DFT results

Calculations on LaRu3B2 (P6/mmm) with r²SCAN yield an electrical resistivity at 300 K of 37.0 micro-ohm cm.
With PBEsol + spin-orbit coupling, we obtain for Ta2PdS6 (C2/m) an electrical resistivity at 300 K of 81.0 micro-ohm cm.
Calculations on Hf3AlN (Cmcm) with r²SCAN yield an electrical resistivity at 300 K of 30.0 micro-ohm cm.
With r²SCAN, we obtain for thulium dihydride (TmH2) (Fm-3m) an electrical resistivity at 300 K of 14.0 micro-ohm cm.
Calculations on Sc4RuPd3 (P4/mmm) with r²SCAN yield an electrical resistivity at 300 K of 9.9 micro-ohm cm.
Calculations on NbNiAs (Pnma) with r²SCAN yield an electrical resistivity at 300 K of 32.0 micro-ohm cm.
Calculations on Cr23C6-type Co23B6 with GGA-PBEsol yield an electrical resistivity at 300 K of 25.0 micro-ohm cm.
Calculations on Fe2IrGa (F-43m) with GGA-PBEsol yield an electrical resistivity at 300 K of 9.2 micro-ohm cm.
Calculations on spinel CuCr2Se4 with GGA-PBEsol yield an electrical resistivity at 300 K of 71.0 micro-ohm cm. In the lab, it shows a resistivity of 382 μΩ cm (spinel, ceramic, 298 K, conductivity, pressure-sintered, 98.5% dense).
Calculations on CrPd5 (P-62m) with GGA-PBEsol yield an electrical resistivity at 300 K of 61.0 micro-ohm cm.
With r²SCAN, we obtain for Er4Sb3 (I-43d) an electrical resistivity at 300 K of 120.0 micro-ohm cm.
Calculations on TiW7 (P4/mmm) with r²SCAN yield an electrical resistivity at 300 K of 5.3 micro-ohm cm.